Task: estimate the PBEsol result for ordered In0.75Ga0.25Sb [No. 215].
Answer: enthalpy of formation -0.1 eV per atom

Task: estimate the PBE result for the tantalum hafnium titanium silicide Ta3Hf3Ti2Si8 [No. 25].
Answer: enthalpy of formation -0.4 eV per atom

Q: What does LDA give for rock-salt KCl [Fm-3m]?
A: The enthalpy of formation is -2.2 eV per atom.
Experiment gives it a formation enthalpy of -436.7 kJ/mol (sylvite, 298 K).

Q: What does PET-OMat-S (machine-learned potential) give for the Pt-Li-Pd compound Pt6LiPd3 [No. 6]?
A: The enthalpy of formation is -0.2 eV per atom.

Task: estimate the AM05 result for ordered Zn0.75Cd0.25O [No. 215].
Answer: enthalpy of formation -1.4 eV per atom

Q: What does SevenNet-l3i5 (machine-learned potential) give for TiAl2 [Cmmm]?
A: The enthalpy of formation is -0.5 eV per atom.

Task: estimate the PBE+D3(BJ) result for wurtzite ZnS [No. 186] (remark: doubtful: it includes the strain energy of another functional's geometry).
Answer: enthalpy of formation -0.9 eV per atom
Experiment gives ZnS (β, F-43m) a formation enthalpy of -203 kJ/mol.

Q: What does PBE give for a 2D form of hafnium zirconium tin selenide Hf2ZrSnSe8?
A: The enthalpy of formation is -1.1 eV per atom.

Task: estimate the PBE result for Al4SbAs3 [P-43m].
Answer: enthalpy of formation -0.4 eV per atom

Q: What does PBE+D3(BJ) give for a 2D form of tin platinum selenide SnPt2Se6 [No. 12] (thickness 1 layer)?
A: The enthalpy of formation is -0.3 eV per atom.

Task: estimate the PET-OMat-S (machine-learned potential) result for Ga5P2As2Sb [I-4m2].
Answer: enthalpy of formation -0.3 eV per atom

Q: What does PBEsol give for TaNbP2 [Imm2]?
A: The enthalpy of formation is -1.1 eV per atom.

Q: What does LDA give for Sn3Se2S4 [No. 2]?
A: The enthalpy of formation is -0.5 eV per atom.

Q: What does PBE give for ordered Sn0.25Si0.75O2 [No. 3] (remark: doubtful: it includes the strain energy of another functional's geometry)?
A: The enthalpy of formation is -2.2 eV per atom.

Q: What does AM05 give for tetragonal GeAs (remark: doubtful: it includes the strain energy of another functional's geometry)?
A: The enthalpy of formation is 0.0 eV per atom.

Task: estimate the PBE+D3(BJ) result for Cd3SeTe2 [I-4m2] (remark: doubtful: it includes the strain energy of another functional's geometry).
Answer: enthalpy of formation -0.4 eV per atom

Task: estimate the SevenNet-0 (machine-learned potential) result for moganite (SiO2) [C2/c].
Answer: enthalpy of formation -2.8 eV per atom
As measured, SiO2 (alpha quartz, P3121) has a formation enthalpy of -910.94 kJ/mol.

Task: estimate the PBEsol result for HfZrTi2Si4Ge4 [No. 3].
Answer: enthalpy of formation -0.6 eV per atom

Q: What does MACE-MPA-0 (machine-learned potential) give for the tantalum nickel boride TaNiB2 [No. 62]?
A: The enthalpy of formation is -0.6 eV per atom.

Q: What does SevenNet-0+D3(BJ) (machine-learned potential) give for the cesium rubidium platinum iodide CsRbPtI6 [No. 216]?
A: The enthalpy of formation is -1.1 eV per atom.

Task: estimate the PBE result for Sc2InAlGaN5 [C2/m] (remark: doubtful: it includes the strain energy of another functional's geometry).
Answer: enthalpy of formation -0.9 eV per atom

Q: What does SevenNet-0+D3(BJ) (machine-learned potential) give for BiSb3S3Te3 [No. 8]?
A: The enthalpy of formation is -0.3 eV per atom.

Task: estimate the MACE-MPA-0 (machine-learned potential) result for the beryllium cobalt silicide BeCo2Si [No. 225].
Answer: enthalpy of formation -0.6 eV per atom

Q: What does PET-OMat-S+D3(BJ) (machine-learned potential) give for the indium aluminum sulfide InAlS3 [No. 8]?
A: The enthalpy of formation is -0.9 eV per atom.